CsAu2PSe4 (I222) by r²SCAN+rVV10 shifted to the HSE06 gap -> zero-frequency electronic refractive index 2.47, high-frequency dielectric constant ε_∞ 6.09, n(589 nm) 2.70, birefringence Δn at long wavelengths 0.229, Δn at 589 nm 0.249, E_onset (direct absorption, α = 1/μm) 2.45 eV
Ca2AlTaO6 (P21/c) by r²SCAN shifted to the HSE06 gap -> zero-frequency electronic refractive index 1.97, high-frequency dielectric constant ε_∞ 3.87, n(589 nm) 2.00, birefringence Δn at long wavelengths 0.011, Δn at 589 nm 0.011, Abbe number 40